Computed values

HfF4(100) with a single HfF4 unit added, reaction Hf* + 4 F* + 4 C2H6(g) → Hf(C2H5)4(g) + 4 HF(g) at the added Hf atom (originally bonded to 6 F), 1.52 nm^2 surface supercell by HSE06-D3(BJ)//r2SCAN+rVV10 (remark: r2SCAN+rVV10 missed its lab check on which materials etch) → ΔE_rxn per atom removed (overall reaction) 11.37 eV
ScF3(100) at its fivefold site, reaction Sc* + 3 F* + 2 CH3SH(g) → Sc vacancy + ScF(SCH3)2(g) + 2 HF(g) at a top Sc atom (originally bonded to 5 F), 1.62 nm^2 surface supercell by RPBE//r2SCAN+rVV10 (remark: r2SCAN+rVV10 missed its lab check on which materials etch; includes a rearrangement of the surface; the vacancy's form may be peculiar to r2SCAN+rVV10) → ΔE_rxn per atom removed (overall reaction) 6.55 eV
sixfold-coordinated site on the α-AlF3 (01-12) surface, reaction Al* + 3 F* + 2 Zn(C2H5)2(g) → Al vacancy + AlF(C2H5)2(g) + 2 ZnF(C2H5)(g) at a top Al atom (originally bonded to 6 F), 1.92 nm^2 surface supercell by RPBE//r2SCAN+rVV10 (remark: r2SCAN+rVV10 missed its lab check on which materials etch) → ΔE_rxn per atom removed (overall reaction) 4.55 eV
SnO2 bulk phase (P42/mnm), etch reaction SnO2(s) + 4 CH3SH(g) → Sn(SCH3)4(g) + 2 H2O(g) by r2SCAN+rVV10 → ΔE_rxn per atom removed (overall reaction) 0.31 eV
SnF4 bulk phase (I4/mmm), etch reaction SnF4(s) + 3 HBr(g) → SnFBr3(g) + 3 HF(g) by r2SCAN+rVV10 → ΔE_rxn per atom removed (overall reaction) 0.45 eV
surface-fluorinated monoclinic ZrO2(-111) (F coverage: 18.0 atoms/nm²), reaction Zr* + 4 F* + 3 HCl(g) → Zr vacancy + ZrFCl3(g) + 3 HF(g) at a top Zr atom (originally bonded to 6 F; already out on the surface, 6.4 Å from its lattice site), reconstructed surface, 1.33 nm² cell by r2SCAN+rVV10 (remark: this method missed its lab check on which materials etch; the surface has many rebuilt forms, and lower ones may exist; the surface is metastable, as it has a lower form) → ΔE_rxn per atom removed (overall reaction) 3.12 eV
bulk ZrF4 (C2/c), etch reaction ZrF4(s) + 3 Hdmae(g) → ZrF(dmae)3(g) + 3 HF(g) (dmae = 2-dimethylaminoethoxide) by ωB97M-V//r2SCAN+rVV10 (remark: only r2SCAN+rVV10 has a lab check's verdict) → ΔE_rxn per atom removed (overall reaction) 2.54 eV